Relaxed structures from a DFT study of O on S's site at the S core of the 30° Shockley partial in ZnS (F-43m)

They can include metastable forms and reference structures, such as a clean host or a free molecule. Learned potentials proposed many of the starting structures, and made any amorphous part.

The defect in the dipole's cell (OS287Zn288, charge +2), relaxed in r2SCAN:
576
Lattice="20.4859 -18.6917 0.9476 19.2474 18.6917 -1.1336 0 0 15.2456" pbc="T T T"
Zn 12.672 9.679 -0.461
Zn 25.901 9.775 -0.528
S 12.696 12.034 -0.46
S 25.911 12.095 -0.489
S 21.543 5.828 -0.362
Zn 17.088 6.56 -0.363
Zn 23.724 6.638 -0.423
S 17.093 8.904 -0.398
S 23.714 8.962 -0.443
Zn 19.294 9.7 -0.395
S 19.32 12.039 -0.377
Zn 14.915 12.798 -0.389
Zn 21.521 12.839 -0.407
Zn 21.595 3.501 -0.275
S 21.581 15.174 -0.342
Zn 17.188 15.935 -0.305
S 24.018 -0.403 -0.076
Zn 19.562 0.378 -0.08
Zn 26.148 0.442 -0.108
S 17.377 -0.405 -0.045
Zn 12.685 0.24 0.009
S 22.006 -3.505 0.095
Zn 17.538 -2.731 0.111
Zn 24.201 -2.741 0.115
S 15.349 -3.497 0.203
S 28.754 -3.445 0.22
Zn 15.43 -5.822 0.265
Zn 28.741 -5.83 0.306
S 13.228 -6.576 0.394
Zn 11.003 -2.49 0.423
O 11.02 -0.581 0.428
Zn 8.862 -5.803 0.548
Zn 30.994 -2.776 0.54
S 8.877 -3.485 0.623
S 35.451 -3.546 0.626
Zn 4.539 -2.715 0.735
Zn 9.345 0.275 0.741
S 4.695 -0.38 0.847
S 31.181 -0.398 0.808
S 37.79 -0.414 0.754
Zn 35.618 0.384 0.801
Zn 2.499 0.401 0.909
S 35.755 2.714 0.981
Zn 4.852 3.508 1.07
Zn 31.468 3.607 1.112
S 9.347 2.63 1.15
S 31.443 5.904 1.18
Zn 7.119 6.605 1.222
Zn 29.253 0.63 1.314
S 29.253 2.876 1.346
Zn 11.552 3.4 1.427
S 11.562 5.755 1.413
Zn 27.015 6.693 1.354
S 27.01 9.002 1.367
Zn 24.811 12.865 1.425
S 24.847 5.86 1.478
Zn 13.771 6.544 1.491
Zn 20.416 6.598 1.54
S 13.777 8.895 1.453
S 20.406 8.931 1.51
Zn 15.985 9.678 1.503
Zn 22.599 9.733 1.467
S 16.012 12.023 1.516
S 22.616 12.063 1.493
Zn 18.22 12.813 1.53
S 16.07 2.682 1.61
S 22.725 2.715 1.636
Zn 18.27 3.47 1.636
Zn 24.878 3.543 1.555
S 18.221 5.804 1.551
S 18.274 15.153 1.593
Zn 20.484 15.957 1.567
S 20.719 -0.406 1.822
S 27.322 -0.384 1.826
Zn 16.216 0.355 1.836
Zn 22.887 0.392 1.81
S 14.019 -0.424 1.943
S 23.114 -15.955 2.015
S 18.684 -3.513 2.007
S 25.358 -3.49 2.039
Zn 20.872 -2.736 1.986
Zn 18.718 -15.178 2.055
S 18.767 -12.846 2.127
S 25.385 -12.841 2.104
Zn 20.974 -12.058 2.095
S 20.99 -9.721 2.121
Zn 23.195 -8.947 2.121
S 23.188 -6.603 2.092
Zn 18.75 -5.844 2.094
Zn 25.393 -5.844 2.126
Zn 27.567 -2.752 2.087
Zn 14.25 -2.734 2.125
Zn 14.407 -12.034 2.208
S 14.386 -9.719 2.242
S 27.625 -9.734 2.182
Zn 16.588 -8.946 2.167
S 16.556 -6.622 2.151
S 29.853 -6.611 2.23
Zn 29.839 -8.979 2.278
Zn 12.122 -5.786 2.308
S 12.047 -3.448 2.339
Zn 9.965 -8.922 2.392
S 9.944 -6.606 2.443
Zn 32.078 -5.883 2.387
S 32.117 -3.521 2.448
Zn 34.358 -2.771 2.533
Zn 7.811 -2.715 2.548
S 5.608 -3.497 2.638
S 8.052 -0.386 2.67
S 34.491 -0.422 2.694
Zn 5.833 0.395 2.747
Zn 32.359 0.429 2.736
Zn 38.905 0.39 2.662
S 1.355 -0.395 2.79
Zn 34.7 3.525 2.895
S 5.963 2.73 2.978
S 32.484 2.739 3
Zn 8.202 3.464 3.022
S 8.226 5.812 3.132
Zn 30.343 6.677 3.102
S 28.136 5.927 3.248
Zn 28.114 3.639 3.265
Zn 10.445 6.557 3.294
S 10.458 8.917 3.251
Zn 12.671 9.679 3.349
Zn 25.892 9.752 3.283
S 12.695 12.034 3.35
S 25.887 12.07 3.326
S 12.713 2.614 3.425
S 14.891 5.777 3.416
S 21.542 5.828 3.447
Zn 17.098 6.568 3.45
Zn 23.723 6.631 3.386
S 17.093 8.909 3.413
S 23.705 8.953 3.368
Zn 19.294 9.702 3.416
S 19.314 12.039 3.433
Zn 14.913 12.798 3.42
Zn 21.514 12.838 3.403
S 19.425 2.707 3.549
S 26.001 2.746 3.465
Zn 14.934 3.438 3.497
Zn 21.603 3.502 3.532
S 21.559 15.173 3.467
Zn 17.184 15.936 3.503
S 17.434 -0.413 3.718
S 24.017 -0.403 3.734
Zn 19.608 0.382 3.71
Zn 26.148 0.44 3.703
Zn 22.01 -15.172 3.921
S 22.005 -3.503 3.905
Zn 17.582 -2.738 3.909
Zn 24.2 -2.741 3.925
Zn 13.124 0.372 3.93
S 19.797 -15.967 3.953
S 22.068 -12.835 3.997
Zn 17.683 -12.057 4.039
Zn 24.28 -12.057 4.005
S 24.305 -9.713 4.03
Zn 19.884 -8.948 4.027
S 19.863 -6.613 4.003
S 26.527 -6.593 4.044
Zn 22.061 -5.842 3.991
S 15.407 -3.544 3.987
S 28.753 -3.444 4.031
S 15.476 -12.844 4.104
S 17.682 -9.729 4.07
Zn 26.518 -8.951 4.079
Zn 15.454 -5.869 4.065
Zn 28.739 -5.829 4.118
Zn 13.284 -8.965 4.157
S 13.261 -6.65 4.157
S 11.073 -9.706 4.281
Zn 11.03 -2.898 4.348
Zn 8.838 -5.874 4.368
S 35.448 -3.546 4.435
Zn 30.994 -2.776 4.351
S 8.825 -3.552 4.46
Zn 4.508 -2.71 4.545
S 4.639 -0.374 4.624
S 31.183 -0.398 4.621
S 37.787 -0.413 4.557
Zn 35.616 0.385 4.61
Zn 2.451 0.407 4.699
Zn 8.871 0.417 4.686
S 35.751 2.715 4.793
Zn 4.837 3.52 4.875
Zn 31.468 3.601 4.924
S 9.291 2.701 4.976
S 31.442 5.898 4.993
Zn 7.116 6.602 5.032
S 10.986 -0.574 5.101
Zn 29.253 0.626 5.127
S 29.252 2.872 5.158
S 11.554 5.753 5.223
Zn 27.013 6.679 5.166
S 27.003 8.986 5.178
Zn 24.792 12.847 5.241
Zn 11.554 3.395 5.273
S 24.844 5.855 5.289
Zn 13.765 6.548 5.307
S 13.774 8.898 5.264
S 20.405 8.934 5.322
Zn 15.983 9.68 5.315
Zn 22.598 9.728 5.28
S 16.008 12.025 5.327
S 22.6 12.055 5.305
Zn 18.216 12.814 5.342
S 16.12 2.698 5.42
S 22.727 2.716 5.447
Zn 18.312 3.492 5.446
Zn 24.88 3.539 5.367
S 18.234 5.819 5.362
Zn 20.428 6.605 5.352
S 18.264 15.154 5.405
Zn 20.471 15.96 5.38
S 20.723 -0.401 5.64
S 27.32 -0.384 5.638
Zn 16.437 0.39 5.646
Zn 22.891 0.392 5.624
S 14.3 -0.465 5.736
S 23.101 -15.95 5.824
S 18.693 -3.511 5.826
Zn 20.88 -2.732 5.801
Zn 18.714 -15.175 5.864
S 18.763 -12.843 5.939
S 25.38 -12.834 5.911
Zn 20.971 -12.055 5.905
S 20.986 -9.718 5.933
Zn 23.192 -8.944 5.932
S 23.185 -6.601 5.904
Zn 18.753 -5.843 5.909
Zn 25.391 -5.842 5.938
S 25.356 -3.488 5.852
Zn 14.356 -2.801 5.915
Zn 27.566 -2.752 5.899
Zn 14.409 -12.044 6.023
S 27.624 -9.736 5.992
Zn 16.587 -8.953 5.984
S 16.559 -6.627 5.973
S 29.852 -6.611 6.041
S 14.386 -9.73 6.062
Zn 29.838 -8.978 6.09
Zn 12.182 -6.004 6.11
S 12.223 -3.702 6.122
Zn 9.961 -8.96 6.206
Zn 32.078 -5.883 6.198
S 9.951 -6.646 6.254
S 32.117 -3.521 6.259
Zn 34.359 -2.77 6.345
S 5.556 -3.518 6.447
Zn 7.741 -2.744 6.374
S 7.755 -0.407 6.525
S 34.494 -0.421 6.507
Zn 32.361 0.429 6.55
Zn 38.89 0.392 6.472
S 1.338 -0.391 6.6
Zn 5.613 0.436 6.59
Zn 34.7 3.527 6.711
S 32.484 2.74 6.814
S 5.92 2.752 6.799
Zn 8.167 3.486 6.875
Zn 30.344 6.668 6.916
S 8.216 5.824 6.955
Zn 28.114 3.635 7.078
S 28.136 5.923 7.061
Zn 10.443 6.557 7.111
S 10.457 8.917 7.062
Zn 25.897 9.758 7.095
S 25.898 12.076 7.131
S 11.063 -0.587 7.23
S 12.775 2.653 7.211
S 14.906 5.801 7.223
Zn 23.73 6.635 7.2
S 17.096 8.919 7.225
S 23.711 8.957 7.18
Zn 12.67 9.681 7.162
Zn 19.297 9.705 7.229
S 12.694 12.035 7.161
S 19.309 12.04 7.246
Zn 14.913 12.799 7.233
Zn 21.507 12.836 7.218
S 26.001 2.745 7.279
Zn 14.98 3.469 7.306
Zn 21.615 3.508 7.347
S 21.549 5.833 7.26
Zn 17.111 6.583 7.263
S 21.54 15.169 7.281
Zn 17.184 15.938 7.32
S 19.439 2.714 7.367
Zn 26.147 0.439 7.517
S 17.475 -0.406 7.584
S 24.014 -0.401 7.552
Zn 13.196 0.382 7.584
Zn 19.641 0.391 7.55
Zn 21.999 -15.166 7.732
S 22.004 -3.5 7.723
Zn 17.604 -2.735 7.738
Zn 24.2 -2.74 7.74
S 19.788 -15.965 7.764
S 22.065 -12.83 7.807
Zn 24.277 -12.053 7.817
S 24.304 -9.71 7.84
Zn 19.882 -8.945 7.842
S 19.86 -6.61 7.822
Zn 22.06 -5.84 7.806
S 15.431 -3.539 7.834
S 28.753 -3.443 7.842
S 15.474 -12.841 7.925
Zn 17.682 -12.056 7.855
S 17.679 -9.726 7.89
Zn 26.518 -8.95 7.89
S 26.527 -6.592 7.854
Zn 15.463 -5.866 7.893
Zn 28.739 -5.828 7.93
Zn 13.295 -8.992 7.997
S 13.285 -6.683 8.022
Zn 11.072 -2.907 7.962
S 11.077 -9.717 8.098
Zn 8.851 -5.858 8.173
S 8.857 -3.53 8.235
S 35.448 -3.545 8.249
Zn 30.995 -2.776 8.163
Zn 4.486 -2.717 8.368
S 31.184 -0.398 8.434
S 37.791 -0.411 8.378
Zn 8.916 0.393 8.387
Zn 35.619 0.385 8.425
S 4.556 -0.382 8.48
Zn 2.392 0.416 8.535
S 35.752 2.715 8.607
Zn 4.813 3.533 8.705
Zn 31.469 3.604 8.739
S 9.338 2.658 8.762
S 31.443 5.901 8.81
Zn 29.255 0.628 8.942
Zn 7.109 6.611 8.857
S 29.253 2.874 8.973
S 11.559 5.749 9.027
Zn 27.016 6.686 8.978
S 27.01 8.993 8.989
Zn 24.801 12.857 9.048
Zn 11.599 3.382 9.084
S 24.848 5.857 9.103
Zn 13.767 6.551 9.119
S 13.775 8.902 9.075
S 20.409 8.936 9.133
Zn 15.984 9.683 9.129
Zn 22.602 9.732 9.091
S 16.009 12.027 9.14
S 22.608 12.059 9.113
S 16.117 2.704 9.233
Zn 24.881 3.542 9.182
S 18.237 5.82 9.174
Zn 20.43 6.606 9.164
Zn 18.217 12.815 9.157
S 18.266 15.154 9.221
Zn 20.473 15.959 9.203
S 22.728 2.717 9.264
Zn 18.309 3.489 9.26
Zn 22.894 0.395 9.448
S 14.164 -0.416 9.521
S 20.726 -0.399 9.48
S 27.321 -0.383 9.452
Zn 16.334 0.381 9.46
S 23.08 -15.945 9.639
Zn 20.88 -2.731 9.624
Zn 18.714 -15.175 9.68
S 25.373 -12.824 9.727
Zn 20.973 -12.055 9.72
S 20.988 -9.718 9.746
Zn 23.194 -8.945 9.746
S 23.186 -6.601 9.717
Zn 18.751 -5.838 9.732
S 18.693 -3.506 9.66
S 25.356 -3.488 9.665
Zn 27.566 -2.751 9.711
Zn 14.293 -2.745 9.712
S 18.765 -12.843 9.753
Zn 14.409 -12.038 9.849
S 27.623 -9.729 9.805
Zn 16.587 -8.944 9.807
S 16.558 -6.618 9.806
Zn 25.392 -5.843 9.75
S 14.388 -9.724 9.907
Zn 29.839 -8.977 9.902
S 29.853 -6.61 9.852
Zn 12.163 -5.884 9.914
S 12.139 -3.574 9.882
Zn 9.966 -8.94 10.014
Zn 32.079 -5.883 10.011
S 9.956 -6.628 10.058
S 32.118 -3.52 10.071
S 5.581 -3.511 10.243
Zn 34.36 -2.771 10.158
Zn 7.776 -2.712 10.17
S 7.821 -0.391 10.268
S 34.495 -0.422 10.321
Zn 38.891 0.391 10.301
S 1.338 -0.394 10.45
Zn 5.677 0.419 10.373
Zn 32.363 0.43 10.362
Zn 34.702 3.528 10.526
S 5.934 2.746 10.594
S 32.486 2.741 10.628
Zn 8.19 3.453 10.669
Zn 30.346 6.689 10.729
S 8.223 5.807 10.755
Zn 28.115 3.644 10.891
S 28.139 5.933 10.874
Zn 10.446 6.551 10.916
S 10.458 8.914 10.871
Zn 25.896 9.759 10.905
S 25.895 12.074 10.94
S 12.767 2.672 11.028
S 14.907 5.805 11.034
Zn 23.726 6.633 11.012
S 17.1 8.921 11.036
S 23.71 8.955 10.991
Zn 12.671 9.679 10.975
Zn 19.301 9.709 11.041
S 12.695 12.034 10.974
Zn 14.914 12.799 11.047
Zn 21.52 12.841 11.029
S 26.003 2.748 11.093
Zn 14.96 3.468 11.116
S 21.545 5.829 11.074
Zn 17.11 6.584 11.072
S 19.319 12.045 11.057
S 21.569 15.175 11.092
Zn 17.186 15.935 11.136
S 10.938 -0.53 11.17
S 19.424 2.709 11.184
Zn 21.602 3.502 11.161
Zn 26.149 0.442 11.332
S 17.397 -0.397 11.405
S 24.018 -0.401 11.369
Zn 12.992 0.351 11.427
Zn 19.58 0.383 11.365
S 22.006 -3.502 11.541
S 19.789 -15.966 11.579
Zn 21.999 -15.167 11.556
S 22.067 -12.832 11.623
Zn 24.278 -12.054 11.639
S 19.864 -6.611 11.637
Zn 22.063 -5.842 11.619
S 15.374 -3.501 11.641
Zn 17.558 -2.724 11.551
Zn 24.201 -2.74 11.554
S 15.478 -12.841 11.743
Zn 17.684 -12.054 11.669
S 17.684 -9.725 11.706
S 24.307 -9.711 11.655
Zn 26.52 -8.951 11.706
Zn 19.886 -8.946 11.656
S 26.528 -6.593 11.667
Zn 15.435 -5.828 11.706
Zn 28.741 -5.829 11.741
S 28.754 -3.444 11.654
Zn 13.276 -8.919 11.813
S 13.241 -6.599 11.844
Zn 11.021 -2.706 11.799
S 11.075 -9.694 11.912
Zn 8.847 -5.848 11.976
S 8.846 -3.54 12.035
Zn 30.994 -2.775 11.974
S 35.449 -3.546 12.062
Zn 4.524 -2.711 12.172
S 31.183 -0.397 12.244
S 37.79 -0.414 12.199
Zn 9.108 0.357 12.186
Zn 35.618 0.382 12.24
S 4.649 -0.377 12.306
Zn 2.466 0.406 12.356
S 35.755 2.712 12.419
Zn 4.844 3.516 12.513
Zn 31.471 3.612 12.549
S 9.322 2.683 12.579
S 31.444 5.91 12.62
Zn 7.124 6.593 12.664
Zn 29.257 0.633 12.752
S 29.255 2.879 12.783
S 11.559 5.761 12.841
Zn 27.015 6.695 12.791
S 27.011 9.003 12.803
Zn 11.561 3.394 12.877
S 24.847 5.86 12.915
Zn 13.768 6.547 12.93
S 13.778 8.9 12.888
S 20.41 8.934 12.945
Zn 15.986 9.681 12.94
Zn 22.603 9.734 12.903
S 22.618 12.063 12.926
Zn 24.814 12.865 12.859
S 16.088 2.697 13.048
Zn 24.876 3.543 12.993
S 18.228 5.812 12.986
Zn 20.422 6.603 12.977
S 16.013 12.026 12.952
Zn 18.223 12.815 12.968
S 18.279 15.155 13.032
Zn 20.491 15.958 13.01
S 22.723 2.716 13.075
Zn 18.282 3.479 13.075
S 20.704 -0.402 13.28
S 27.326 -0.382 13.263
Zn 16.229 0.371 13.293
Zn 22.876 0.392 13.254
S 23.105 -15.95 13.45
Zn 20.864 -2.733 13.431
S 14.042 -0.394 13.393
Zn 18.716 -15.178 13.495
S 25.384 -12.835 13.54
Zn 20.975 -12.057 13.534
S 23.191 -6.604 13.528
Zn 18.743 -5.835 13.538
S 18.673 -3.504 13.462
S 25.361 -3.488 13.476
Zn 27.569 -2.751 13.522
Zn 14.237 -2.709 13.53
S 18.769 -12.847 13.565
S 20.992 -9.722 13.557
S 27.627 -9.741 13.616
Zn 16.583 -8.931 13.613
Zn 23.197 -8.946 13.559
S 16.546 -6.605 13.607
Zn 25.395 -5.843 13.562
Zn 14.405 -12.017 13.654
S 14.379 -9.699 13.706
Zn 29.84 -8.982 13.712
S 29.853 -6.614 13.664
Zn 12.121 -5.771 13.749
Zn 9.965 -8.916 13.828
Zn 32.078 -5.884 13.823
S 12.055 -3.449 13.751
S 9.945 -6.603 13.876
S 32.117 -3.522 13.883
Zn 34.358 -2.772 13.97
Zn 7.812 -2.712 13.966
S 5.609 -3.501 14.059
S 8.016 -0.393 14.103
S 34.491 -0.423 14.132
Zn 38.913 0.388 14.109
Zn 5.832 0.4 14.196
Zn 32.36 0.43 14.172
S 1.364 -0.395 14.254
Zn 34.701 3.527 14.332
S 5.964 2.735 14.411
S 32.485 2.742 14.436
Zn 8.213 3.449 14.49
Zn 30.346 6.694 14.538
S 8.23 5.804 14.577
Zn 28.114 3.646 14.7
S 28.139 5.935 14.684
Zn 10.448 6.555 14.729
S 10.459 8.916 14.686
S 12.687 2.591 14.832
S 14.885 5.761 14.846
S 26.003 2.749 14.901
Zn 14.893 3.407 14.924
S 19.414 2.705 14.993
S 19.8 -15.968 15.39
Zn 22.013 -15.174 15.362
S 22.071 -12.837 15.434
Zn 24.284 -12.06 15.446
S 19.865 -6.614 15.438
Zn 22.063 -5.843 15.426
S 15.478 -12.842 15.541
Zn 17.685 -12.056 15.475
S 17.685 -9.728 15.504
S 24.308 -9.716 15.466
Zn 26.521 -8.953 15.512
Zn 19.886 -8.948 15.462
S 26.529 -6.595 15.477
Zn 13.27 -8.901 15.614
S 11.074 -9.688 15.72
